Simulation summary

At the DFT-r2SCAN level, VMoO2 (R-3m) shows a heat of formation of -1.65 eV per atom. At the N12 level, CdSnPAs (I2$_{1}$2$_{1}$2$_{1}$, no. 24) (ε$_{biax}$ = -1% in the (100) plane) shows an E$_{strain}$ of 1.503 meV/atom and a mean in-plane stress σ$_{∥}$ (positive = tensile) of -0.832 GPa. According to optB88-vdW, CsZnTlF$_{4}$ (I4mm, no. 107) ([001] axis strained uniaxially by +3%) has a calculated E$_{g}$^dir of 4.476 eV. At the PET-OMat-S (machine-learned potential) level, IrSiGe (Pmn2$_{1}$, no. 31) shows a K$_{0}$ of 150 GPa.